Calculated properties

sodium antimony hexafluoride (space group Fm-3m, No. 225) | r2SCAN meta-GGA | magnetization M 0.00 μB per atom
Fe1 Mn2 O6 Ta1 (space group R3, No. 146) | HSE06 hybrid DFT | calculated smallest direct gap 3.04 eV | calculated band-gap energy (incl. SOC) 3.00 eV | ρ 6.52 g/cm^3 | energy relative to competing phases 11 meV atom⁻¹